BiSbSeTe2, 2D sheet; HSE03; calculated band gap Eg 1.05 eV